{"compound": "gaseous SeMe(vinyl)", "system": "name: methyl(vinyl)selenium", "method": "ωB97M-V//ωB97X-D3(BJ)", "remark": "the ion is at best metastable", "Se 4p share of the extra electron's orbital in the fragmented anion [%]": 80, "C 2p share of the extra electron's orbital in the fragmented anion [%]": 19, "root-mean-square radius of the extra electron's orbital in the fragmented anion [Å]": 1.9}
{"compound": "gaseous Se(iPr)2", "system": "name: diisopropylselenium", "method": "ωB97M-V//ωB97X-D3(BJ)", "remark": "the ion is at best metastable", "Se 4p share of the extra electron's orbital in the fragmented anion [%]": 90, "C 2p share of the extra electron's orbital in the fragmented anion [%]": 4, "root-mean-square radius of the extra electron's orbital in the fragmented anion [Å]": 1.8}